Simulation summary

| formula | symmetry | system | functional | linear thermal expansion at 300 K in dynamics under a potential corrected by DFT [10⁻⁶/K] |
|---|---|---|---|---|
| tetragonal Ni<sub>2</sub>ScSi<sub>2</sub> | I4/mmm | temperature: 1600 | PET-MAD corrected by r2SCAN, by classical dynamics at 300 K | 11.9 |
| NiGeO3 | R-3 | - | PET-OMat corrected by r2SCAN, by classical dynamics at 300 K | 9.4 |